Computed values

At the PBE level, Y2Ga2AlInN6 [P1] (+1.6% biaxial strain in the (001) plane) shows an average electron effective mass of 0.35 m_0.
At the PBE level, CaB2SnO6 [R-3] (at 4 GPa) shows an average electron effective mass of 0.72 m_0.
According to revTPSS, InGa₃Al₂P₆ (indium gallium aluminum phosphide) [#8] (remark: doubtful) has an average electron effective mass of 0.22 m_0.
At the r2SCAN level, Sc2O2S [I4/mmm] shows an average electron effective mass of 5.00 m_0.
At the PBEsol level, NbVMoO₈ (niobium vanadium molybdenum oxide) [#8] shows an average electron effective mass of 1.04 m_0.
At the PBE level, InSn₂NbO₆ (indium tin niobium oxide) [#123] (keeping the InPb₂NbO₆ lattice) shows an average electron effective mass of 0.44 m_0.
At the r2SCAN level, ordered Na₀.₅Li₀.₅CuS [#71] shows an average electron effective mass of 0.44 m_0.
At the PBEsol level, RbBSe₃ [#14] ((100) plane strained biaxially by +1.6%) shows an average electron effective mass of 0.90 m_0.
According to LDA, cristobalite-type BPO₄ [#82] has an average electron effective mass of 0.58 m_0.
At the LDA (VWN) level, AuInCl4 [C2/m] (at 0.5 GPa) shows an average electron effective mass of 0.39 m_0.
According to PBE+D3(BJ), LiAuI₄ (lithium gold iodide) [#14] ((001) plane strained biaxially by +0.5%) has an average electron effective mass of 0.51 m_0.
At the PBE level, HfO2 [Pca21] (+1.5% biaxial strain in the (001) plane, other dimensions held) shows an average electron effective mass of 1.94 m_0.
According to optB88-vdW, In₂Te₅ (indium telluride) [#87] has an average electron effective mass of 0.31 m_0.
According to PBE, CsO [Immm] (+2% uniaxial strain along [001]) has an average electron effective mass of 0.60 m_0.
At the LDA level, BN [#194] shows an average electron effective mass of 0.50 m_0.
At the PBEsol level, ordered Al₀.₅Ga₁.₅O₃ [#8] shows an average electron effective mass of 0.27 m_0.